Simulation summary

Calculations on a pair made of a N substitutional on O and an O vacancy (NO–VO) in ZrSiO₄ [I4₁/amd] (charge 0, spin 1/2, about Cs symmetry, nucleus: Si with 2 O at 1.63 Å and 1 N at 1.64 Å, with the most spin) with HSE (remark: this charge is never the stable one; the isotropic part lacks core polarization) yield a principal ²⁹Si hyperfine value (smallest in size) of -230 MHz, a principal ²⁹Si hyperfine value (middle in size) of -231 MHz and a principal ²⁹Si hyperfine value (largest in size) of -337 MHz.
With HSE, we obtain for a pair made of a F substitutional on O and a Hf vacancy (FO–VHf) in HfSiO₄ [I4₁/amd] (charge 0, spin 1/2, about C1 symmetry, nucleus: Si with 4 O at 1.60 to 1.69 Å, 1.69 Å from the atom with the most spin) (remark: this charge is never the stable one; the isotropic part lacks core polarization) a principal ²⁹Si hyperfine value (smallest in size) of 31.0 MHz, a principal ²⁹Si hyperfine value (middle in size) of 33.6 MHz and a principal ²⁹Si hyperfine value (largest in size) of 34.4 MHz.
With HSE, we obtain for a pair made of a substitutional Se dopant and a H interstitial defect (Se_{Si}–Hᵢ) in diamond cubic Si (charge 0, spin 1/2, about C3v symmetry, nucleus: Si with 4 Si at 2.35 to 2.36 Å, 3.86 Å from the atom with the most spin, mean of 3 alike) (remark: the cell is far too small for this state; the isotropic part lacks core polarization) a principal ²⁹Si hyperfine value (smallest in size) of -19.9 MHz, a principal ²⁹Si hyperfine value (middle in size) of -20.2 MHz and a principal ²⁹Si hyperfine value (largest in size) of -22.0 MHz.
Calculations on a pair made of a F substitutional on C and a Si-on-C antisite (FC–SiC) in 4H-SiC (4H polytype, charge 0, spin 1/2, on the quasi-cubic site of C and the quasi-cubic site of C, about C1 symmetry, nucleus: Si with 2 C at 1.88 to 1.91 Å and 2 Si at 2.21 to 2.45 Å, 3.21 Å from the atom with the most spin) with HSE (remark: the isotropic part lacks core polarization) yield a principal ²⁹Si hyperfine value (smallest in size) of -58.4 MHz, a principal ²⁹Si hyperfine value (middle in size) of -63.0 MHz and a principal ²⁹Si hyperfine value (largest in size) of -71.9 MHz.